Computed values

compound & space group & case & functional & remark & result \\
\hline
Pt$_2$Fe & - & slab cut parallel to the (10$\bar{1}$0) plane, around 13 Å in thickness & SOGGA & - & density of states N(E) averaged over approximately E$_F$ ± 0.2 eV 0.858 states/eV per atom; spin polarization ratio near the Fermi energy -44.19 %; largest local spin magnetic moment μ$_{spin}$ 3.153 Bohr magnetons \\
Sn$_6$AuPd$_8$ & R$\bar{3}$ & Zn on the Pd site (12-fold site), 1 in every 16 substituted & r2SCAN & - & energy of substitution -0.19 eV \\
La3Pt2NiZn3 & P-62m & neutral Pt-on-Zn antisite, 27-atom cell, from the pure elements & PBEsol & - & formation enthalpy -0.83 eV \\
HgGe$_2$S$_2$ & R$\bar{3}$m & - & PET-OMAD-S (machine-learned potential) & - & elastic constant C$_{44}$ 5.89 GPa; Poisson's ratio (Hill) 0.253 \\
NbMo2CrN4 & P3m1 & V substituting for Nb, 1 in 4 & HSE12s & doubtful: the cells may differ in a second way, such as a distortion that only some of them made, so their differences needn't come from the stated change & density of states N(E) averaged over approximately E$_F$ ± 0.4 eV 0.313 states/eV per atom \\
(001)-oriented Sn$_4$Ni$_2$Pd surface & C2/m & d$_{slab}$ = 5.1 Å & LDA & doubtful: it includes the strain energy of another functional's geometry & specific surface energy 1.26 J/m^2 \\
(010)-oriented Ga$_2$CaSr$_2$Ge$_2$ surface & Immm & d$_{slab}$ = 6.9 Å & r2SCAN & doubtful & density of states N(E) averaged over approximately E$_F$ ± 0.2 eV 0.572 states/eV per atom \\
A15 AuTa$_3$ & - & Ag on the Au site, 1 in every 8 substituted & r²SCAN+SOC & - & density of states N(E) averaged over approximately E$_F$ ± 0.4 eV 1.024 states/eV per atom \\
(010)-oriented GaPt$_2$Zr$_2$ surface & C2/c & d$_{slab}$ = 11.2 Å & vdW-DF2 & - & density of states N(E) averaged over approximately E$_F$ ± 0.2 eV 0.865 states/eV per atom \\
Sn$_3$Cu$_2$Au & P6$_3$/mmc & neutral Au-on-Cu antisite, relative to the pure elements, supercell of 36 atoms & PET-OMat-S (machine-learned potential) & - & formation enthalpy -0.29 eV \\
BiGa$_4$Au$_3$Sr$_2$ & P$\bar{4}$m2 & - & r2SCAN & - & lattice parameter along the a axis 4.539 Å; length of lattice vector c 11.07 Å \\
CuPt$_2$ & - & slab cut parallel to the (001) plane, around 11 Å in thickness & r²SCAN+SOC & - & workfunction 5.71 eV \\
Ti3Al & P63/mmc & Ni substituting for Ti, 1 in 18 & r2SCAN & - & energy of substitution 0.52 eV \\
(110)-oriented Fe$_3$V$_2$Ta surface & P4/mmm & d$_{slab}$ = 9.9 Å & mBEEF & - & computed energy gap 0.00 eV \\
MnNa$_2$GeO$_4$ & Pc & - & LDA & - & largest local spin magnetic moment μ$_{spin}$ 4.709 Bohr magnetons \\
GaCu$_2$Ca$_2$ & C2/c & - & PBEsol & - & density of states N(E) averaged over approximately E$_F$ ± 0.2 eV 0.590 states/eV per atom \\
Ti$_2$PBi & P6$_3$/mmc & neutral H interstitial, periodic cell with 32 atoms & r2SCAN & - & greatest distance moved by any host atom 0.250 Å \\
RuI$_3$ & P6$_3$/mcm & Co on the Ru site, 1 in every 6 substituted & LDA & - & density of states N(E) averaged over approximately E$_F$ ± 0.4 eV 0.875 states/eV per atom; net spin magnetisation per cell 0.029 Bohr magnetons; largest local spin magnetic moment μ$_{spin}$ 0.014 Bohr magnetons \\
(010)-oriented Cd$_2$MgSSe$_2$ surface & Cmc2$_1$ & d$_{slab}$ = 7.3 Å & PBEsol+D3 & - & EA 4.14 eV \\
Cr2B & I4/mcm & F substituting for B, 1 in 8 & r2SCAN & - & density of states N(E) averaged over approximately E$_F$ ± 0.4 eV 0.934 states/eV per atom \\
(100)-oriented Mo$_2$MgSi$_2$ surface & P4/mbm & d$_{slab}$ = 6.6 Å & HSEsol & - & workfunction 4.24 eV \\
Mg2Zn3S5 & Imm2 & - & HSE06 & - & computed maximum gap around the Fermi energy 3.640 eV; computed highest occupied to lowest unoccupied eigenvalue gap 3.640 eV \\
NbHfS$_2$Te$_2$ & P2/m & two-dimensional (2D) nanosheet, 2-layer & r²SCAN-L & - & density of states N(E) averaged over approximately E$_F$ ± 0.2 eV 0.576 states/eV per atom \\
Rb2KRhCl6 & P-3m1 & - & rev-vdW-DF2 & - & lowest optical phonon frequency at Γ (imaginary shown as negative) 42.42 1/cm \\